DFT results

- cubic Y2O3 (space group #206), substitutional Zn impurity at the Y site, charge 0, spin 1/2, on the Y site with 6 O at a mean 2.28 Å, about C1 symmetry, nucleus: Y with 6 O at 2.25 to 2.29 Å, 2.26 Å from the atom with the most spin: DD-PBE0 on HSE06 geometries (remark: a lower, rearranged state exists; the isotropic part lacks core polarization) isotropic ⁸⁹Y hyperfine coupling a 8.26 MHz, axial ⁸⁹Y hyperfine coupling b (A∥ = a + 2b) 0.18 MHz